Simulation summary

Within DFT-r2SCAN, V3Ni5Sb5 (space group C2) is found to have a n(V 3d) per atom summed over filled states of 4.0, a V 3d-band center vs. VBM (occupied states) of -1.93 eV, a n(Ni 3d) per atom summed over filled states of 8.9, a Ni 3d-band center vs. VBM (occupied states) of -2.44 eV, a n(Sb 5s) per atom summed over filled states of 1.6 and a Sb 5s-band center vs. VBM (occupied states) of -9.83 eV.
AgAu12Al6 (space group R-3) was studied in DFT-r2SCAN, where its Drude plasma frequency equals 4.64 eV, its root-mean-square Fermi velocity equals 7.14 ×10⁵ m/s, its ρ·λ equals 17.4 ×10⁻¹⁶ Ω m², its minimum plasma frequency equals 4.57 eV, its maximum plasma frequency equals 4.76 eV and its resistivity–mean free path product along the best axis equals 16.1 ×10⁻¹⁶ Ω m².
SrCa5Zn6 (space group Cmmm) was studied in DFT-r2SCAN, where its Sr 4d contribution to N(EF) in states per eV per Sr atom equals 0.90, its Ca 3d contribution to N(EF) in states per eV per Ca atom equals 0.64 and its Zn 3d contribution to N(EF) in states per eV per Zn atom equals 0.005.
Within r2SCAN+rVV10 shifted to the HSE06 gap, Ba6RhP2Cl3 (space group C2/m) is found to have a calculated blueshift of the absorption onset from the bandgap of 0.03 eV, a direct-transition absorption onset at α = 10 × 10⁴ cm⁻¹ of 2.23 eV, a direct absorption coefficient at 589 nm of 4.7 per μm and an ideal solar cell efficiency for a 0.5 μm thick absorber with direct absorption only of 21.4 %.